When an In atom (bonded to 6 O; to 5 O without the defect; 2.52 Å from the defect) at interstitial H (charge -1; as a hydroxyl; nearest metals Zn at 2.2 Å, In at 2.5 Å, Zn at 2.5 Å, Zn at 2.6 Å and Zn at 2.7 Å) in amorphous In-Zn-O with In:Zn = 1:2 is calculated with r2SCAN meta-GGA (remark: such values missed their lab check, which had only other elements; a learned potential made the glass; it may ionize in a larger cell; metals trap two of the electrons, and in HSE06 such forms are almost never as stable as charge +1; includes a lasting rearrangement of the glass), the QCC C_Q for In-115 is -152 MHz and the asymmetry parameter η of the electric field gradient tensor is 0.75. When an In atom (neighbours O at 2.01, 2.07, 2.08 and 2.13 Å; nearest metal In at 3.42 Å; 2.41 Å from the defect) at an O vacancy (charge +2; the missing O was bonded to 4 In; nearest metals In at 2.4 Å, In at 2.4 Å, In at 2.6 Å, In at 2.7 Å and In at 3.6 Å) in amorphous In-Zn-O with In:Zn = 5:1 is calculated with r2SCAN meta-GGA (remark: such values missed their lab check, which had only other elements; a learned potential made the glass), the QCC C_Q for In-115 is -256 MHz and the asymmetry parameter η of the electric field gradient tensor is 0.81. When an In atom (bonded to 6 O at 2.11 to 2.29 Å) (the lower in coupling of 2 such) in amorphous In-Ga-O with In:Ga = 1:2 (pristine structure from quench run 5) is calculated with HSE06 on r2SCAN geometries (remark: such values missed their lab check, which had only other elements; a learned potential made the glass), the QCC C_Q for In-115 is -139 MHz. When an In atom (bonded to 6 O; 2.94 Å from the defect) at interstitial H (charge -1; as H on metal; nearest metals Ga at 1.7 Å, Zn at 1.7 Å, Ga at 2.4 Å, In at 2.9 Å and In at 2.9 Å) in a-In–Ga–Zn–O with cation ratio In:Ga:Zn = 3:2:1 is calculated with LAK on r2SCAN geometries (remark: such values missed their lab check, which had only other elements; a learned potential made the glass; usually not the lowest form at this charge), the QCC C_Q for In-115 is 187 MHz. We ran r2SCAN meta-GGA on an In atom (with a share of the trapped electrons; neighbours O at 2.14, 2.18, 2.26 and 2.41 Å; nearest metal In at 2.93 Å; 2.09 Å from the defect) at an O vacancy (charge 0; the missing O was bonded to 2 In and 1 Zn; nearest metals In at 2.0 Å, In at 2.1 Å, Zn at 2.6 Å, Zn at 2.8 Å and Zn at 3.4 Å) in amorphous In-Zn-O with In:Zn = 1:3 (remark: such values missed their lab check, which had only other elements; a learned potential made the glass; it may ionize in a larger cell) and found that its QCC C_Q for In-115 is 174 MHz and its asymmetry parameter η of the electric field gradient tensor is 0.72. When an In atom (bonded to 7 O; 3.94 Å from the defect) at an O vacancy holding one H (charge +1; as H on metal; the missing O was bonded to 4 In; nearest metals In at 2.0 Å, In at 2.2 Å, In at 2.3 Å, In at 2.6 Å and In at 3.6 Å) in amorphous In-Ga-O with In:Ga = 2:1 is calculated with HSE06 on r2SCAN geometries (remark: such values missed their lab check, which had only other elements; a learned potential made the glass; the sign means little, as η is near 1), the QCC C_Q for In-115 is -301 MHz. When an In atom (bonded to 5 O at 2.04 to 2.28 Å) in a-In–Ga–Zn–O with cation ratio In:Ga:Zn = 2:1:3 (pristine structure from quench run 3) is calculated with HSE06 on r2SCAN geometries (remark: such values missed their lab check, which had only other elements; a learned potential made the glass), the QCC C_Q for In-115 is -227 MHz. When an In atom (bonded to 5 O; to 6 O without the defect; 2.36 Å from the defect) at an O vacancy holding one H (charge +1; as H on metal; the missing O was bonded to 4 In; nearest metals In at 2.1 Å, In at 2.1 Å, In at 2.4 Å, In at 2.5 Å and In at 3.5 Å) in In2O3 in the amorphous phase is calculated with r2SCAN meta-GGA (remark: such values missed their lab check, which had only other elements; a learned potential made the glass; the sign means little, as η is near 1), the QCC C_Q for In-115 is 124 MHz and the asymmetry parameter η of the electric field gradient tensor is 0.94. When an In atom (bonded to 6 O; 3.60 Å from the defect) at an O vacancy with one H 2.6 Å away (charge -1; as H on metal; the missing O was bonded to 3 In; the metals nearest to the vacant site are In at 1.6 Å, In at 2.2 Å, In at 2.5 Å, In at 2.8 Å and Ga at 3.0 Å) in amorphous In-Ga-O with In:Ga = 3:1 is calculated with r2SCAN meta-GGA (remark: such values missed their lab check, which had only other elements; a learned potential made the glass; it may ionize in a larger cell; metals trap two of the electrons, and in HSE06 such forms are almost never as stable as charge +1), the QCC C_Q for In-115 is -177 MHz and the asymmetry parameter η of the electric field gradient tensor is 0.69. When an In atom (bonded to 5 O; 3.56 Å from the defect) at an O vacancy (charge +2; the missing O was bonded to 3 In and 1 Ga; nearest metals In at 2.1 Å, Ga at 2.2 Å, In at 2.3 Å, In at 2.6 Å and Ga at 3.4 Å) in amorphous In-Ga-O with In:Ga = 1:1 is calculated with LAK on r2SCAN geometries (remark: such values missed their lab check, which had only other elements; a learned potential made the glass), the QCC C_Q for In-115 is 77 MHz. When an In atom (with a share of the trapped electrons; neighbours O at 2.16, 2.16 and 2.17 Å; nearest metal Zn at 2.63 Å; 4.05 Å from the defect) at an O vacancy holding one H (charge -1; as H on metal; the missing O was bonded to 1 In, 1 Ga and 1 Zn; nearest metals Ga at 1.7 Å, In at 2.0 Å, Zn at 2.2 Å, Ga at 3.2 Å and Ga at 3.7 Å) in amorphous In-Ga-Zn oxide (In:Ga:Zn = 1:4:1) is calculated with r2SCAN meta-GGA (remark: such values missed their lab check, which had only other elements; a learned potential made the glass; metals trap two of the electrons, and in HSE06 such forms are almost never as stable as charge +1), the QCC C_Q for In-115 is -297 MHz and the asymmetry parameter η of the electric field gradient tensor is 0.67. We ran LAK on r2SCAN geometries on an In atom (bonded to 4 O; 3.57 Å from the defect) at an O vacancy holding one H (charge +1; as H on metal; the missing O was bonded to 1 In, 1 Ga and 1 Zn; nearest metals Ga at 1.9 Å, Zn at 2.2 Å, Zn at 2.7 Å, In at 3.0 Å and Ga at 3.7 Å) in a-In–Ga–Zn–O with cation ratio In:Ga:Zn = 2:1:2 (remark: such values missed their lab check, which had only other elements; a learned potential made the glass) and found that its QCC C_Q for In-115 is -198 MHz. When an In atom (bonded to 6 O; 3.72 Å from the defect) at interstitial H (charge -1; as a hydroxyl; nearest metals In at 2.5 Å, In at 2.7 Å, In at 2.8 Å, Ga at 2.8 Å and Ga at 2.9 Å) in a-In–Ga–Zn–O with cation ratio In:Ga:Zn = 10:1:1 is calculated with LAK on r2SCAN geometries (remark: such values missed their lab check, which had only other elements; a learned potential made the glass; it may ionize in a larger cell; metals trap two of the electrons, and in HSE06 such forms are almost never as stable as charge +1), the QCC C_Q for In-115 is 139 MHz. When an In atom (bonded to 5 O at 2.06 to 2.25 Å) in a-In–Ga–Zn–O with cation ratio In:Ga:Zn = 5:1:3 (pristine structure from quench run 6) is calculated with r2SCAN meta-GGA (remark: such values missed their lab check, which had only other elements; a learned potential made the glass), the QCC C_Q for In-115 is -139 MHz and the asymmetry parameter η of the electric field gradient tensor is 0.53. We ran HSE06 on r2SCAN geometries on an In atom (bonded to 5 O; 3.94 Å from the defect) at an O vacancy with one H 3.8 Å away (charge -1; as H on metal; the missing O was bonded to 3 In and 1 Zn; the metals nearest to the vacant site are Zn at 1.8 Å, In at 1.8 Å, In at 2.2 Å, Zn at 2.9 Å and In at 3.2 Å) in amorphous In-Zn-O with In:Zn = 2:1 (remark: such values missed their lab check, which had only other elements; a learned potential made the glass; it may ionize in a larger cell; metals trap two of the electrons, and in HSE06 such forms are almost never as stable as charge +1) and found that its QCC C_Q for In-115 is 342 MHz. When an In atom (bonded to 5 O; 3.46 Å from the defect) at an O vacancy (charge 0; the missing O was bonded to 4 In; nearest metals In at 1.8 Å, In at 2.1 Å, In at 2.2 Å, In at 2.8 Å and In at 3.5 Å) in a-In–Ga–Zn–O with cation ratio In:Ga:Zn = 4:1:1 is calculated with r2SCAN meta-GGA (remark: such values missed their lab check, which had only other elements; a learned potential made the glass; includes a lasting rearrangement of the glass), the QCC C_Q for In-115 is 312 MHz and the asymmetry parameter η of the electric field gradient tensor is 0.55. We ran r2SCAN meta-GGA on an In atom (bonded to 5 O at 2.09 to 2.35 Å) in amorphous In-Zn oxide (In:Zn = 1:1) (defect-free, quenched sample 6) (remark: such values missed their lab check, which had only other elements; a learned potential made the glass) and found that its QCC C_Q for In-115 is -130 MHz and its asymmetry parameter η of the electric field gradient tensor is 0.80. We ran HSE06 on r2SCAN geometries on an In atom (bonded to 5 O; 2.52 Å from the defect) at interstitial H (charge -1; as a hydroxyl; nearest metals Zn at 2.3 Å, In at 2.5 Å, Ga at 2.8 Å, In at 3.0 Å and Zn at 3.2 Å) in amorphous In-Ga-Zn oxide (In:Ga:Zn = 5:1:6) (remark: such values missed their lab check, which had only other elements; a learned potential made the glass; it may ionize in a larger cell; metals trap two of the electrons, and in HSE06 such forms are almost never as stable as charge +1; includes a lasting rearrangement of the glass; the sign means little, as η is near 1) and found that its QCC C_Q for In-115 is -241 MHz. When an In atom (with a share of the trapped electrons; neighbours O at 2.14, 2.22, 2.23 and 2.26 Å; nearest metal Zn at 2.63 Å; 4.28 Å from the defect) at interstitial H (charge -1; as a hydroxyl; nearest metals Zn at 2.3 Å, Zn at 2.7 Å, Zn at 2.7 Å, Ga at 2.8 Å and In at 2.8 Å) in amorphous In-Ga-Zn oxide (In:Ga:Zn = 1:1:4) is calculated with r2SCAN meta-GGA (remark: such values missed their lab check, which had only other elements; a learned potential made the glass; metals trap two of the electrons, and in HSE06 such forms are almost never as stable as charge +1; includes a lasting rearrangement of the glass), the QCC C_Q for In-115 is -259 MHz and the asymmetry parameter η of the electric field gradient tensor is 0.46. When an In atom (bonded to 6 O; 3.18 Å from the defect) at interstitial H (charge -1; as H on metal; nearest metals Zn at 1.9 Å, In at 1.9 Å, In at 2.1 Å, In at 3.1 Å and In at 3.2 Å) in a-In–Ga–Zn–O with cation ratio In:Ga:Zn = 3:1:1 is calculated with HSE06 on r2SCAN geometries (remark: such values missed their lab check, which had only other elements; a learned potential made the glass; usually not the lowest form at this charge; includes a lasting rearrangement of the glass), the QCC C_Q for In-115 is -263 MHz. When an In atom (bonded to 6 O; 2.40 Å from the defect) at interstitial H (charge -1; as a hydroxyl; nearest metals Ga at 2.1 Å, Ga at 2.3 Å, In at 2.4 Å, Zn at 2.7 Å and Zn at 3.2 Å) in a-In–Ga–Zn–O with cation ratio In:Ga:Zn = 2:3:1 is calculated with r2SCAN meta-GGA (remark: such values missed their lab check, which had only other elements; a learned potential made the glass; the structure isn't a minimum in HSE06; metals trap two of the electrons, and in HSE06 such forms are almost never as stable as charge +1), the QCC C_Q for In-115 is 239 MHz and the asymmetry parameter η of the electric field gradient tensor is 0.43.